{"formula": "Pb3Si3N8", "sg": "R3", "xc": "GGA-PBE", "remark": "doubtful: the gap is so narrow that the bands may be inverted", "harmonic average of the effective mass of holes over crystal directions [mₑ]": 1.361}
{"formula": "RbSn2P3O12", "sg": "R-3", "xc": "GGA-PBEsol", "remark": "doubtful", "harmonic average of the effective mass of holes over crystal directions [mₑ]": 6.430}
{"formula": "ScPS4", "sg": "I-4", "xc": "r²SCAN", "remark": "doubtful: it relaxed to a cell whose proportions differ from the given one's by over 8%", "harmonic average of the effective mass of holes over crystal directions [mₑ]": 1.645, "second-order elastic constant C11 [GPa]": 29.55, "second-order elastic constant C12 [GPa]": 14.56, "second-order elastic constant C13 [GPa]": 11.95, "second-order elastic constant C33 [GPa]": 15.85}
{"formula": "ScAlN2", "sg": "Pna21", "case": "-1.5% biaxial strain in the (100) plane", "xc": "GGA-PBEsol", "remark": "doubtful", "harmonic average of the effective mass of holes over crystal directions [mₑ]": 0.707}
{"formula": "AlLaSi2O7", "sg": "C2", "xc": "revTPSS", "harmonic average of the effective mass of holes over crystal directions [mₑ]": 1.619}
{"formula": "VTaSc2O8", "sg": "I-4", "case": "+1.5% equibiaxial strain in (001)", "xc": "GGA-PBEsol", "remark": "doubtful", "harmonic average of the effective mass of holes over crystal directions [mₑ]": 2.064}
{"formula": "Cd4CCl4", "sg": "I4/mmm", "xc": "LAK", "harmonic average of the effective mass of holes over crystal directions [mₑ]": 1.611}
{"formula": "Al4PSb3", "sg": "Pmm2", "case": "-1% equibiaxial strain in (001)", "xc": "PBE+D3", "harmonic average of the effective mass of holes over crystal directions [mₑ]": 0.317, "E_strained − E_unstrained [meV per atom]": 1.575, "average of the two in-plane principal stresses (tension taken as positive) [GPa]": -0.940}
{"formula": "boron nitride", "sg": "P6_3/mmc", "case": "+1% equibiaxial strain in (0001)", "xc": "vdW-DF-C09", "remark": "doubtful", "harmonic average of the effective mass of holes over crystal directions [mₑ]": 1.118}
{"formula": "Al3In2As5", "sg": "R3m", "case": "+2% equibiaxial strain in (0001)", "xc": "LDA", "harmonic average of the effective mass of holes over crystal directions [mₑ]": 0.113, "E_strained − E_unstrained [meV per atom]": 8.216, "average of the two in-plane principal stresses (tension taken as positive) [GPa]": 2.706}
{"formula": "zinc chromite", "sg": "I4_1/amd", "case": "(001) in-plane biaxial strain of +2.25%, no out-of-plane cell relaxation", "xc": "LDA", "harmonic average of the effective mass of holes over crystal directions [mₑ]": 2.364, "maximum atom-resolved spin moment [μB]": 2.605}
{"formula": "scandium aluminate", "sg": "P4/mbm", "xc": "GGA-PBEsol", "harmonic average of the effective mass of holes over crystal directions [mₑ]": 0.683}
{"formula": "KLaSn2O6", "sg": "P4/mmm", "xc": "SCAN", "remark": "doubtful", "harmonic average of the effective mass of holes over crystal directions [mₑ]": 1.841}
{"formula": "ZrSnGe4Si2O16", "sg": "Cm", "xc": "LAK", "harmonic average of the effective mass of holes over crystal directions [mₑ]": 1.520}
{"formula": "SnAg2BaS4", "sg": "I222", "xc": "GGA-PBE", "harmonic average of the effective mass of holes over crystal directions [mₑ]": 0.456}
{"formula": "TiHfSr2O6", "sg": "P4/mmm", "case": "+1% uniaxial deformation along [100]", "xc": "GLLB-SC", "remark": "doubtful", "harmonic average of the effective mass of holes over crystal directions [mₑ]": 1.392}
{"formula": "rocksalt sodium fluoride", "xc": "revPBE", "remark": "doubtful", "harmonic average of the effective mass of holes over crystal directions [mₑ]": 2.734}
{"formula": "Si2CO6", "sg": "C222", "xc": "GGA-PBEsol", "remark": "doubtful", "harmonic average of the effective mass of holes over crystal directions [mₑ]": 2.442}
{"formula": "Sn2SiGeO8", "sg": "Pmmm", "case": "+1% uniaxial deformation along [100]", "xc": "GGA-PBEsol", "harmonic average of the effective mass of holes over crystal directions [mₑ]": 1.653, "E_strained − E_unstrained [meV per atom]": 1.039, "stress along the uniaxial loading direction (positive for tension) [GPa]": 3.288}
{"formula": "double perovskite tricalcium tungstate", "case": "+0.8% equibiaxial strain in (001)", "xc": "GGA-PBE", "remark": "doubtful", "harmonic average of the effective mass of holes over crystal directions [mₑ]": 3.989}
{"formula": "Ga5AlP6", "sg": "P3m1", "xc": "GGA-PBEsol", "harmonic average of the effective mass of holes over crystal directions [mₑ]": 0.277}
{"formula": "ZrHfGe2O8", "sg": "P-4m2", "xc": "GGA-PBE", "harmonic average of the effective mass of holes over crystal directions [mₑ]": 1.652}
{"formula": "Sn3SiGe5C9", "sg": "P31m", "case": "(0001) in-plane biaxial strain of +2%, no out-of-plane cell relaxation", "xc": "GGA-PBEsol", "harmonic average of the effective mass of holes over crystal directions [mₑ]": 0.335, "average of the two in-plane principal stresses (tension taken as positive) [GPa]": 7.682}
{"formula": "Al4Se3S", "sg": "P3m1", "xc": "optB86b-vdW", "harmonic average of the effective mass of holes over crystal directions [mₑ]": 0.453}
{"formula": "Al2AsSb", "sg": "R3m", "xc": "GGA-PBE", "harmonic average of the effective mass of holes over crystal directions [mₑ]": 0.202}
{"formula": "SnGe4SeTe4", "sg": "Cm", "case": "-1% equibiaxial strain in (100)", "xc": "LDA", "harmonic average of the effective mass of holes over crystal directions [mₑ]": 0.215}
{"formula": "potassium yttrium tetrafluoride", "sg": "R-3m", "xc": "GGA-PBE", "remark": "doubtful", "harmonic average of the effective mass of holes over crystal directions [mₑ]": 4.375}
{"formula": "PZT 50/50", "sg": "P4mm", "case": "-3% uniaxial deformation along [110]", "xc": "SCAN", "remark": "doubtful: it relaxed to a cell whose proportions differ from the given one's by over 8%", "harmonic average of the effective mass of holes over crystal directions [mₑ]": 0.525, "E_strained − E_unstrained [meV per atom]": 6.386, "stress along the uniaxial loading direction (positive for tension) [GPa]": -5.020}
{"formula": "21R-silicon carbide", "case": "+1.5% uniaxial deformation along [0001]", "xc": "GFN1-xTB (tight binding)", "harmonic average of the effective mass of holes over crystal directions [mₑ]": 1.042, "expt.": "SiC (6H, P63mc): hole mass = 1 m_e (p-type, Hall measurements)"}
{"formula": "Al2ScBN4", "sg": "P3m1", "case": "lattice parameters set to GaAl2BN4 values", "xc": "GGA-PBE", "harmonic average of the effective mass of holes over crystal directions [mₑ]": 0.885}
{"formula": "SnHfCd4O8", "sg": "P2/m", "case": "2.5 GPa", "xc": "GGA-PBE", "remark": "doubtful", "harmonic average of the effective mass of holes over crystal directions [mₑ]": 1.501}
{"formula": "Al3As2Sb", "sg": "Imm2", "xc": "r2SCAN+rVV10", "remark": "doubtful", "harmonic average of the effective mass of holes over crystal directions [mₑ]": 0.247}